Calculations on ZnRhF$_{6}$ (R$\bar{3}$) with r2SCAN shifted to the HSE06 gap yield a RI (long-wavelength limit) of 1.80, a high-frequency relative permittivity of 3.25, a refractive index at 589 nm of 2.00, a long-wavelength birefringence of 0.068, a birefringence at a wavelength of 589 nm of 0.228 and an optical absorption edge at 1 μm⁻¹ (direct transitions only) of 2.24 eV.
With DFT (r2SCAN), we obtain for marcasite-type osmium ditelluride an electron effective mass along the a axis of 0.39 mₑ, an electron effective mass along the c axis of 0.39 mₑ and a m$_{e}$* along b of 0.55 mₑ.
Calculations on GeV$_{2}$O$_{4}$F$_{2}$ (Pnma) with r2SCAN+U yield a V NQCC (absolute value) of 11.2 MHz, a highest NQR transition frequency for V of 2.36 MHz, an EFG tensor eigenvalue V$_{zz}$ for F of 8.55 ×10²¹ V/m² and an asymmetry parameter η of the F EFG tensor of 0.23.
With DFT (r2SCAN), we obtain for Y2NiIrAl4 (#38) a hyperbolic bandwidth of 0.00 eV and a ⟨ε$_{2}$^inter⟩ (800–2500 nm) of 28.
Calculations on ZrTiTaNb (F$\bar{4}$3m) with DFT (r2SCAN) yield a zirconium 4d density of states at the Fermi energy per eV per zirconium atom of 1.02, a titanium 3d density of states at the Fermi energy per eV per titanium atom of 1.09, a tantalum 5d density of states at the Fermi energy per eV per tantalum atom of 0.94 and a niobium 4d density of states at the Fermi energy per eV per niobium atom of 1.16.
Calculations on black orthorhombic caesium lead triiodide with hybrid DFT (HSE06) yield a calculated bandgap of 2.31 eV.
Calculations on YMn2C2 (#70) with DFT (r2SCAN) yield an elastic constant C$_{11}$ of 238 GPa, an elastic constant C$_{12}$ of 46.1 GPa, an elastic constant C$_{13}$ of 101 GPa, an elastic constant C$_{22}$ of 267 GPa, an elastic constant C$_{23}$ of 76.4 GPa and an elastic constant C$_{33}$ of 266 GPa.
With r2SCAN+rVV10, we obtain for Rb3La2PuSe6 (C2/m) a spin splitting between the valence band edges of 1.06 eV and an energy separation between the spin-up and spin-down conduction band minima of 0.66 eV.
With r2SCAN+rVV10, we obtain for C$_{12}$H$_{16}$Br$_{2}$N$_{4}$NiO$_{4}$ (P2$_{1}$/c) a spin splitting between the valence band edges of 0.42 eV and an energy separation between the spin-up and spin-down conduction band minima of 0.01 eV.
With DFT (r2SCAN), we obtain for Cu$_{4}$GaAl (C2/m) a σ$_{abs}$/V for a small spherical nanoparticle in water at λ = 400–700 nm of 19 μm²/μm³ and a σ$_{abs}$/V for a small spherical nanoparticle in water at λ = 700–1350 nm of 3.0 μm²/μm³.
Calculations on pyrochlore Ca$_{2}$Ru$_{2}$O$_{7}$ with r2SCAN shifted to the HSE06 gap yield an α$_{direct}$ at λ = 589 nm of 44 per μm and a photovoltaic efficiency limit of a 0.5 μm film from direct optical transitions of 26.0 %.
Calculations on La$_{8}$PdAs$_{3}$Te$_{4}$ (R$\bar{3}$m) with r2SCAN+rVV10 yield a bulk modulus B of 62 GPa.